compound; symmetry; case; theory; remark; result
NdFe12C6; R-3m; -; PBE; -; "lattice constant a 9.171 Å; lattice constant c 7.446 Å"
HfSeTe; -; sheet, +1.5% biaxial strain in its plane; PBEsol; -; "mean distance to the nearest neighbour 2.733 Å; height between the outermost atoms 3.296 Å; shortest distance from Se to its first shell of neighbours 2.658 Å; longest distance from Se to its first shell of neighbours 2.658 Å"
WMoS₄; No. 187; -; rVV10; -; "elastic constant C33 57.00 GPa; elastic constant C44 14.05 GPa; Poisson's ratio (Hill average) 0.238"
Pb₂FeNbO₆; No. 25; AFM, alternating (001) planes; LAK; doubtful: it includes the strain energy of another functional's geometry; energy relative to the ferromagnetic start -221.6 meV per Fe atom